fluorinated monoclinic HfO2(-111), with 18.3 F per nm², O atom (bonded to H and O) of intact adsorbed H2O2, coverage 0.76 per nm²; r2SCAN ΔSCF on r2SCAN+rVV10 geometries (remark: not checked against measurements; the surface is metastable, as it has a lower form; a bond of the surface opens; less sure, as electrons probably drifted into a level that the hole pulls down); core-level O 1s binding-energy shift (relative to O bonded to H and O in gaseous H2O2) 0.57 eV; final-state (screening) part of the O 1s shift (relative to O bonded to H and O in gaseous H2O2) -1.79 eV
amorphous phase of In-Ga-Zn-O with 1:3:6 cation stoichiometry, O atom (neighbours Zn at 1.96 Å (which has 4 O), Zn at 2.00 Å (4 O), Zn at 2.05 Å (4 O), Zn at 2.19 Å (4 O), In at 2.60 Å (6 O)), quenched structure 5, no defects; r2SCAN ΔSCF (remark: not checked against measurements; a learned potential made the glass); core-level O 1s binding-energy shift (relative to its element's mean in the defect-free film) 0.14 eV
amorphous HfO2 on monolayer WSe2, O atom (bonded to 3 Hf at 2.04 to 2.16 Å; 3.1 Å from the defect's centre; 6.1 Å into the amorphous HfO2 from the other interface) at an O vacancy (charge 0; 6.4 Å into the amorphous HfO2 from the interface) in a stack; PBEsol ΔSCF on HSE06+D3(BJ) geometries (remark: atoms' shifts narrowly missed their lab check; one small model of the interface); core-level O 1s binding-energy shift (relative to the same atom without the defect) -0.04 eV; initial-state part of the O 1s shift (relative to the same atom without the defect) -0.01 eV; final-state (screening) part of the O 1s shift (relative to the same atom without the defect) -0.03 eV
amorphous SiO2 with 4.1 OH per nm², O atom (in C4H11O2Si; bonded to C and Si) of the adsorbed product of the step O-Si(nPr)(OMe)2* + H2O → O-Si(nPr)(OH)(OMe)* + MeOH (earlier: Si(nPr)(OMe)3 binds at O-H and loses OMe as MeOH), coverage 0.69 per nm²; HSE06 ΔSCF on r2SCAN+rVV10 geometries (remark: not checked against measurements; one small patch, and a learned potential made the glass; the surface is metastable, as it has a lower form; the product may have lower forms); core-level O 1s binding-energy shift (relative to O bonded to C and Si in gaseous Si(nPr)(OMe)3) 0.04 eV
hydroxylated α-Al2O3(0001) surface with 15.3 bridging OH groups per nm², O atom (in a molecule with no bond to the surface; bonded to C and Hf; accepting an H bond from O) of intact adsorbed Hf(MeCp)2Me(OMe), coverage = 0.73/nm2; HSE06 ΔSCF on r2SCAN+rVV10 geometries (remark: not checked against measurements); core-level O 1s binding-energy shift (relative to O bonded to C and Hf in gaseous Hf(MeCp)2Me(OMe)) -0.86 eV
a-SiO2 on a-InGaZnO4, O atom (bonded to 1 Ga at 1.89 Å, 1 W at 1.90 Å and 1 In at 2.22 Å; bonded to the added W; 6.3 Å into the amorphous InGaZnO4 from the other interface) at W on Ga's site with added H (charge +3; spin moment 1 μB; 6.8 Å into the amorphous InGaZnO4 from the interface) in a stack; PBEsol ΔSCF on HSE06 geometries (remark: atoms' shifts narrowly missed their lab check; one small model of the interface; the mean of any spin-split line; includes a wider rearrangement of the stack; an unsure alignment); core-level O 1s binding-energy shift (relative to the mean line inside the amorphous InGaZnO4 without the defect) 1.39 eV
non-crystalline InGaZnO4 carrying 6.9 OH per nm² of surface, O atom (in BClHO; bonded to H and B; donating an H bond to O) of the adsorbed product of the step O-BCl2* + H2O → O-BCl(OH)* + HCl (earlier: BCl3 binds at O-H and loses Cl as HCl), coverage = 0.86/nm2; PBEsol ΔSCF on r2SCAN+rVV10 geometries (remark: not checked against measurements; one small patch, and a learned potential made the glass; the surface is metastable, as it has a lower form; the product may have lower forms); core-level O 1s binding-energy shift (relative to O bonded to 2 H in gaseous H2O) -3.16 eV
amorphous Al2O3 between TiN(001) electrodes, added O atom (bonded to 6 Ti at 2.16 to 2.21 Å; 4.2 Å into the electrode from the electrode's outer plane) at O on N's site (4.2 Å into the electrode from the electrode's outer plane) in a stack; LAK ΔSCF on r2SCAN geometries (remark: atoms' shifts narrowly missed their lab check; one small model of the interface; the stack has a lower, rebuilt form; the shift's zero is unsure by a few tenths of an eV; includes this model's interface dipole); core-level O 1s binding-energy shift (relative to the mean line 3 to 5.5 Å from the metal in the amorphous Al2O3 without the defect) -1.40 eV
a-Al2O3 on a-In3GaZn2O8, O atom (bonded to 3 Al at 1.76 to 1.91 Å; 2.7 Å from the defect's centre; 4.2 Å into the amorphous Al2O3 from the interface) at an O vacancy with added F (charge +1; 1.8 Å into the amorphous Al2O3 from the interface) in a stack; r2SCAN ΔSCF on HSE06 geometries (remark: atoms' shifts narrowly missed their lab check; one small model of the interface; includes a wider rearrangement of the stack); core-level O 1s binding-energy shift (relative to the same atom without the defect) 0.74 eV